DFT results

Al4Ag2PtCo (P4mm, no. 99) by HSE03 → calculated band gap 0.00 eV
Ni9FeZr2 (P4/mmm, no. 123) by HISS → calculated band gap 0.00 eV
AlAuSe2 (R-3m, no. 166) by MS2 → calculated band gap 1.47 eV
C4H8N10O8 (P-1), at 6 GPa by r2SCAN+rVV10 → calculated band gap 2.67 eV
Zn2CaSi2 (I4/mmm, no. 139), on the lattice of CaAu2Si2 by hybrid DFT (HSE06) → calculated band gap 0.00 eV
RuO4 (C2/c), -1% biaxial strain in the (001) plane by r2SCAN+D3(BJ) → calculated band gap 2.55 eV
PtIn2 (I4/mcm), on the lattice of RhIn2 by hybrid DFT (HSE06) → calculated band gap 0.00 eV
Mo2Co5NiAl4 (I4/mmm) by hybrid DFT (HSE06) → calculated band gap 0.00 eV
TiBr2I2 (Cmmm, no. 65) by HSE06+D3 → calculated band gap 1.28 eV
YI3 (P6_3/m, no. 176) by hybrid DFT (HSE06) (remark: doubtful: it relaxed to a cell whose proportions differ from the given one's by over 8%) → calculated band gap 3.26 eV
AuIrLaCa (Amm2, no. 38), on the lattice of CaLaIrNi by DFT (r2SCAN) → calculated band gap 0.00 eV
CuCaAs (P-6m2, no. 187) by hybrid DFT (HSE06) → calculated band gap 0.00 eV
GaInSTe (Ima2, no. 46), at 4.5 GPa by hybrid DFT (HSE06) → calculated band gap 0.29 eV
C3H3IN2O3 (P21/m), at 1.5 GPa by r2SCANh → calculated band gap 3.44 eV
Zr3PtS6Se2 (R-3m, no. 166), -1.6% uniaxial strain along [0001] by TASK → calculated band gap 0.67 eV
Al4CdSb4S (R3m, no. 160) by hybrid DFT (HSE06) → calculated band gap 1.34 eV
Mo2WAl3O12 (C2/m) by DFT-PBEsol → calculated band gap 0.00 eV
Al2Cd3Sr (P6/mmm, no. 191), on the lattice of SrAg3Al2 by DFT-PBEsol → calculated band gap 0.00 eV
wurtzite InSb, +1.12% shear strain between [11-20] and [0001] by hybrid DFT (HSE06) → calculated band gap 0.33 eV [experimental value: unstrained InSb (ZnS type, F-43m): band gap = 0.17 eV (298 K)]
Cr3Ge5Se2Te6 (Cm, no. 8) by hybrid DFT (HSE06) → calculated band gap 0.00 eV
Ag2K2Rb2AsP (P1, no. 1), P1 order with 67% unlike pairs by mBJ → calculated band gap 2.01 eV
Ni2RhIr7 (P3m1, no. 156), +3% uniaxial strain along [0001] by DFT-PBEsol → calculated band gap 0.00 eV
C10H6I6N2O2 (P-1, no. 2) by r2SCAN+D3(BJ) → calculated band gap 1.71 eV
GaLuB2O6 (R-3, no. 148) by MS2 → calculated band gap 5.17 eV